Computed values

[r2SCAN+rVV10] NbHPo₂ (R3m): ab-plane effective electron mass = 0.53 m_e, c-axis electron effective mass = 0.45 m_e
[r2SCAN+rVV10] AgSnSeS (P4mm): visible light transmission (VLT) through a 10 nm film = 72 %, hyperbolic window width = 1.49 eV, mean imaginary part of the interband dielectric function from 800 to 2500 nm = 5.1